Simulation summary

| Compound | Symmetry | Case | Theory | Remark | Result |
|---|---|---|---|---|---|
| (001)-oriented rutile tin(IV) oxide surface | - | 6.4 Å film | revTPSS | doubtful: it includes the strain energy of another functional's geometry | surface energy 1.87 J/m² |
| CoC2N2S2 | C2/m | sheet, 2 layers | LDA | - | cleavage energy 0.19 J/m² |
| LiBSiO4 | I-4 | neutral Si vacancy defect (VSi), 35-atom cell | PW91 | - | calculated widest gap near the Fermi level 5.201 eV; calculated gap between filled and empty levels 0.543 eV |
| YScTa2O8 | P2 | - | PBEsol | - | static dielectric constant 23.4 |